With GGA-PBEsol, we obtain for monoclinic ordered Hf0.5Zr0.25Ti0.25O2 (space group Pm, monoclinic) (-2.4% biaxial strain in the (001) plane, other dimensions held) a hole mass (harmonic mean over directions) of 1.718 m_e, an energy relative to the unstrained cell of 16.43 meV/atom and a mean in-plane stress, positive in tension of -10.25 GPa.
With r2SCAN meta-GGA, we obtain for orthorhombic WGeO4 (space group Pnna, orthorhombic) (-1% biaxial strain in the (010) plane) (remark: doubtful) a hole mass (harmonic mean over directions) of 2.634 m_e.
Calculations on trigonal CaB2I8 (space group P-3m1, trigonal) with PBE+D3(BJ) yield a hole mass (harmonic mean over directions) of 2.315 m_e.
Calculations on monoclinic Pb3Ti2SnO9 (space group Cm, monoclinic) with optB86b-vdW yield a hole mass (harmonic mean over directions) of 0.657 m_e.
With DFT-LDA, we obtain for YSc6InN8 (space group C2/m) (remark: doubtful: the gap is so narrow that the bands may be inverted) a hole mass (harmonic mean over directions) of 0.378 m_e.
Calculations on Y2Sc4InN7 (space group Cm) (-2.25% uniaxial strain along [100]) with DFT-LDA yield a hole mass (harmonic mean over directions) of 0.513 m_e, an energy relative to the unstrained cell of 6.491 meV/atom and a uniaxial stress, positive in tension of -7.794 GPa.
With SCAN, we obtain for tetragonal ordered BaHf0.5Zr0.5O3 (space group P4/mmm, tetragonal) (-2.4% biaxial strain in the (110) plane) a hole mass (harmonic mean over directions) of 1.274 m_e, an energy relative to the unstrained cell of 19.99 meV/atom and a mean in-plane stress, positive in tension of -9.218 GPa.
With GGA-PBE, we obtain for Mg4SSeTe2 (space group I4/mmm) (remark: doubtful) a hole mass (harmonic mean over directions) of 0.514 m_e.
Calculations on monoclinic ordered Mg0.5Cd0.25Zn0.25O (space group Pm, monoclinic) (+3.38% shear strain between [001] and [010]) with r2SCAN meta-GGA (remark: doubtful) yield a hole mass (harmonic mean over directions) of 0.897 m_e.
Calculations on Zn4Te2SSe (space group Amm2) (at 2 GPa) with TASK yield a hole mass (harmonic mean over directions) of 0.307 m_e.
Calculations on rhombohedral CuAlTi2O6 (space group R3, rhombohedral) (-0.75% biaxial strain in the (0001) plane) with AM05+U (remark: doubtful) yield a hole mass (harmonic mean over directions) of 4.661 m_e.
Calculations on a sheet of GeSb2STe3 with GGA-PBE (remark: doubtful: the k-points may have missed a band edge, or a crossing of bands) yield a hole mass (harmonic mean over directions) of 0.229 m_e.
Calculations on monoclinic Hf2ZrGeO8 (space group P2/m, monoclinic) with GGA-PBEsol yield a hole mass (harmonic mean over directions) of 1.875 m_e.
Calculations on monoclinic ordered K0.5Na0.5Pt2Se1.5S1.5 (space group Cm, monoclinic) (+0.8% biaxial strain in the (001) plane) with GGA-PBE (remark: doubtful) yield a hole mass (harmonic mean over directions) of 1.235 m_e.
Calculations on orthorhombic Sc2PbSnO6 (space group Pmn21, orthorhombic) with GGA-PBE yield a hole mass (harmonic mean over directions) of 1.650 m_e.
With GGA-PBE, we obtain for monoclinic YInAl2N4 (space group Cm, monoclinic) (on the lattice of YInGa2N4) a hole mass (harmonic mean over directions) of 0.525 m_e.
With GGA-PBEsol, we obtain for tetragonal ScTaO4 (space group I-4m2, tetragonal) (-1.5% uniaxial strain along [100]) a hole mass (harmonic mean over directions) of 1.780 m_e, an energy relative to the unstrained cell of 3.055 meV/atom and a uniaxial stress, positive in tension of -4.785 GPa.
Calculations on rhombohedral K3Cu3As2 (space group R-3m, rhombohedral) (-1.5% biaxial strain in the (0001) plane) with GLLB-SC yield a hole mass (harmonic mean over directions) of 1.005 m_e.
With GGA-PBE, we obtain for trigonal ordered Ga0.5Al0.5N (space group P3m1, trigonal) a hole mass (harmonic mean over directions) of 0.651 m_e.
With vdW-DF-cx, we obtain for rhombohedral Li2HfWO6 (space group R3, rhombohedral) a hole mass (harmonic mean over directions) of 2.268 m_e.
With r2SCAN meta-GGA, we obtain for monoclinic ordered Ba0.5Sr0.5TiO3 (space group Pm, monoclinic) (-1.2% biaxial strain in the (001) plane) a hole mass (harmonic mean over directions) of 1.287 m_e.
With GFN1-xTB (tight binding), we obtain for monoclinic ordered Si0.5Ge0.5 (space group C2/m, monoclinic) (+0.75% biaxial strain in the (100) plane) a hole mass (harmonic mean over directions) of 0.158 m_e, an energy relative to the unstrained cell of 1.218 meV/atom and a mean in-plane stress, positive in tension of 1.114 GPa.
With PBE+D3, we obtain for orthorhombic ordered AlP0.5As0.25Sb0.25 (space group Pmm2, orthorhombic) (at 1.5 GPa) a hole mass (harmonic mean over directions) of 0.361 m_e.
With GGA-PBE, we obtain for WMo3Te8 (space group Imm2) (remark: doubtful) a hole mass (harmonic mean over directions) of 1.359 m_e.
Calculations on orthorhombic ordered Ta0.5Nb0.5N (space group Imm2, orthorhombic) with revTPSS yield a hole mass (harmonic mean over directions) of 0.155 m_e.
Calculations on rhombohedral ordered Mg0.6Zn0.4O (space group R-3m, rhombohedral) with LAK yield a hole mass (harmonic mean over directions) of 1.270 m_e.
Calculations on AlAs (-0.8% biaxial strain in the (110) plane) with r2SCAN meta-GGA yield a hole mass (harmonic mean over directions) of 0.272 m_e, an energy relative to the unstrained cell of 1.539 meV/atom and a mean in-plane stress, positive in tension of -1.321 GPa.
With DFT-LDA, we obtain for tetragonal Sr2TiSnO6 (space group P4mm, tetragonal) (+2.25% biaxial strain in the (001) plane, other dimensions held) (remark: doubtful) a hole mass (harmonic mean over directions) of 1.115 m_e.
With PBE+D3, we obtain for K2NiF4-type Sr2SnO4 (space group I4/mmm, tetragonal) (-2% biaxial strain in the (100) plane) a hole mass (harmonic mean over directions) of 1.323 m_e.
With GGA-PBEsol, we obtain for tetragonal ordered Ge0.5Si0.5O2 (space group I41md, tetragonal) (-1% uniaxial strain along [110]) a hole mass (harmonic mean over directions) of 1.253 m_e, an energy relative to the unstrained cell of 0.658 meV/atom and a uniaxial stress, positive in tension of -2.142 GPa.
Calculations on tetragonal ordered Hf0.6Ti0.4O2 (space group I4/mmm, tetragonal) with rSCAN (remark: doubtful) yield a hole mass (harmonic mean over directions) of 0.657 m_e.
Calculations on cubic ordered Mg0.75Cd0.25O (space group Pm-3m, cubic) (+2% biaxial strain in the (001) plane) with GLLB-SC yield a hole mass (harmonic mean over directions) of 0.666 m_e.